Simulation summary

compound & case & theory & remark & result \\
\hline
gaseous MgMe & name: methylmagnesium & ωB97M-V without VV10//ωB97X-D3(BJ) & - & permanent dipole moment (PDM) 1.06 D \\
an isolated pair of neutral In and La atoms & lowest electronic state found, positive if the La end is positive & scalar-relativistic r²SCAN & - & dipole moment with the atoms 0.8 Å apart -1.47 D; dipole moment with the atoms 0.9 Å apart -0.03 D; dipole moment with the atoms 1 Å apart 1.66 D; dipole moment with the atoms 1.1 Å apart 3.52 D; dipole moment with the atoms 1.2 Å apart 4.96 D; dipole moment with the atoms 1.3 Å apart 6.00 D \\
gaseous Hf(NMe2)3(OPh) & - & PBE0-D3(BJ) & - & dipole moment of the molecule, μ 1.71 D; highest occupied molecular orbital eigenvalue, ε$_{HOMO}$ -6.07 eV; calculated H-L gap 5.73 eV; ZPE 887.9 kJ/mol; standard molar entropy at 298 K 672 J/(mol K); harmonic wavenumber of the most intense infrared absorption 2970 1/cm \\
isolated system of one neutral selenium atom and one neutral xenon atom & lowest-lying state found, taken as positive with the positive pole at Xe & scalar-relativistic r²SCAN & - & dipole moment with the atoms 2.2 Å apart 3.44 D; dipole moment with the atoms 2.4 Å apart 3.57 D; dipole moment with the atoms 2.6 Å apart 3.52 D; dipole moment with the atoms 2.8 Å apart 1.61 D; dipole moment with the atoms 3 Å apart 1.29 D; dipole moment with the atoms 3.25 Å apart 0.91 D \\
isolated system of one neutral manganese atom and one neutral xenon atom & lowest-lying state found, taken as positive with the positive pole at Xe & scalar-relativistic r²SCAN & - & dipole moment with the atoms 2.2 Å apart 3.90 D; dipole moment with the atoms 2.4 Å apart 3.79 D; dipole moment with the atoms 2.6 Å apart 3.47 D; dipole moment with the atoms 2.8 Å apart 2.99 D; dipole moment with the atoms 3 Å apart 2.45 D; dipole moment with the atoms 3.25 Å apart 1.78 D \\
gaseous MgCp(NCO) & name: (cyclopentadienyl)(isocyanato)magnesium & ωB97M-V without VV10//ωB97X-D3(BJ) & - & permanent dipole moment (PDM) 4.71 D \\
isolated system of one neutral magnesium atom and one neutral tellurium atom & lowest-lying state found, taken as positive with the positive pole at Te & scalar-relativistic r²SCAN & - & dipole moment with the atoms 0.6 Å apart 3.77 D; dipole moment with the atoms 0.7 Å apart 1.41 D; dipole moment with the atoms 0.8 Å apart 0.37 D; dipole moment with the atoms 0.9 Å apart -0.38 D; dipole moment with the atoms 1 Å apart -0.93 D; dipole moment with the atoms 1.1 Å apart -1.32 D \\
gaseous W(SiF3)F5 & - & ωB97X-D3(BJ) & - & electric dipole magnitude 1.45 D \\
an isolated pair of neutral C and Tl atoms & lowest electronic state found, positive if the Tl end is positive & scalar-relativistic r²SCAN & - & dipole moment with the atoms 1.1 Å apart 0.90 D; dipole moment with the atoms 1.2 Å apart 1.47 D; dipole moment with the atoms 1.3 Å apart 1.93 D; dipole moment with the atoms 1.4 Å apart 2.28 D; dipole moment with the atoms 1.5 Å apart 2.55 D; dipole moment with the atoms 1.6 Å apart 2.77 D \\
gaseous SiH2(py) & name: dihydrido(pyridine)silicon & ωB97M-V without VV10//ωB97X-D3(BJ) & - & permanent dipole moment (PDM) 6.70 D \\
gaseous RuH(CH2CHCHCH2)(NH2)(CO)2 & - & ωB97X-D3(BJ) & a species has a lower, rearranged form & electric dipole magnitude 2.72 D \\
gaseous Mo(NtBu)2Et2 & - & PBE0-D3(BJ) & - & dipole moment of the molecule, μ 0.69 D; highest occupied molecular orbital eigenvalue, ε$_{HOMO}$ -6.31 eV; calculated H-L gap 5.08 eV; ZPE 1001.7 kJ/mol; standard molar entropy at 298 K 638 J/(mol K); harmonic wavenumber of the most intense infrared absorption 1278 1/cm \\
gaseous W(CH3CH(CH3)O)F5 & - & ωB97X-D3(BJ) & - & electric dipole magnitude 5.52 D \\
gaseous TiCp2Cl & name: chlorobis(cyclopentadienyl)titanium & ωB97M-V without VV10//ωB97X-D3(BJ) & - & permanent dipole moment (PDM) 3.60 D \\
gaseous AlH(SiMe3) & name: hydrido(trimethylsilyl)aluminium & ωB97M-V without VV10//ωB97X-D3(BJ) & - & permanent dipole moment (PDM) 1.06 D \\
an isolated pair of neutral Se and In atoms & lowest electronic state found, positive if the In end is positive & scalar-relativistic r²SCAN & - & dipole moment with the atoms 1.4 Å apart 0.42 D; dipole moment with the atoms 1.5 Å apart 0.76 D; dipole moment with the atoms 1.6 Å apart 1.11 D; dipole moment with the atoms 1.8 Å apart 1.83 D; dipole moment with the atoms 2 Å apart 2.55 D; dipole moment with the atoms 2.2 Å apart 3.22 D \\
gaseous IrCl2Br & name: bromodichloroiridium & ωB97M-V without VV10//ωB97X-D3(BJ) & - & permanent dipole moment (PDM) 0.61 D \\
gaseous CrBr2 & - & PBE0-D3(BJ) & - & dipole moment of the molecule, μ 2.10 D; highest occupied molecular orbital eigenvalue, ε$_{HOMO}$ -7.50 eV; calculated H-L gap 3.28 eV; ZPE 4.0 kJ/mol; standard molar entropy at 298 K 327 J/(mol K); harmonic wavenumber of the most intense infrared absorption 390 1/cm \\
gaseous BiCl2(NEt2) & - & PBE0-D3(BJ) & - & dipole moment of the molecule, μ 3.88 D; highest occupied molecular orbital eigenvalue, ε$_{HOMO}$ -6.68 eV; calculated H-L gap 5.01 eV; ZPE 369.3 kJ/mol; standard molar entropy at 298 K 467 J/(mol K); harmonic wavenumber of the most intense infrared absorption 299 1/cm \\
gaseous WHBr3 & - & PBE0-D3(BJ) & - & dipole moment of the molecule, μ 0.55 D; highest occupied molecular orbital eigenvalue, ε$_{HOMO}$ -6.50 eV; calculated H-L gap 3.45 eV; ZPE 23.2 kJ/mol; standard molar entropy at 298 K 389 J/(mol K); harmonic wavenumber of the most intense infrared absorption 386 1/cm \\
gaseous SeMeBr & - & PBE0-D3(BJ) & - & dipole moment of the molecule, μ 2.07 D; highest occupied molecular orbital eigenvalue, ε$_{HOMO}$ -6.48 eV; calculated H-L gap 4.25 eV; ZPE 99.9 kJ/mol; standard molar entropy at 298 K 314 J/(mol K); harmonic wavenumber of the most intense infrared absorption 1466 1/cm \\
gaseous SO & name: sulfur monoxide & ωB97M-V without VV10//ωB97X-D3(BJ) & - & permanent dipole moment (PDM) 1.58 D \\
gaseous Al(O2CH) & name: (formato)aluminium & ωB97M-V without VV10//ωB97X-D3(BJ) & - & permanent dipole moment (PDM) 1.18 D \\
gaseous Al(acac)3 & name: tris(acetylacetonato)aluminium & ωB97M-V without VV10//ωB97X-D3(BJ) & - & permanent dipole moment (PDM) 0.35 D \\